Calculated properties

cubic potassium metaniobate by r²SCANh => cell length a 3.984 Å [observed: a = 4.007 Å (perovskite, single lattice constant given, cubic cell implied)]